Sr2ZnO2Br2 [I4/mmm] | r2SCAN+rVV10 | energy of formation: -2.42 eV per atom
Ra2IrH4 [P42/mnm] | r²SCAN | energy of formation: -0.54 eV per atom
Na2HfSe3 [C2/m] | r2SCAN+rVV10 | energy of formation: -1.53 eV per atom
Na2HgI4 [I-42m] | r2SCAN+rVV10 | energy of formation: -0.91 eV per atom
Sr2LaP2 [P-3m1] | r2SCAN+rVV10 | energy of formation: -1.32 eV per atom
Ni2CoTeO6 [R3] | r2SCAN+U | energy of formation: -1.28 eV per atom
Ca2BiVO6 [Cmcm] | r²SCAN | energy of formation: -2.65 eV per atom
Ti2N2IBr [Pmmn] | r2SCAN+D4 | energy of formation: -1.52 eV per atom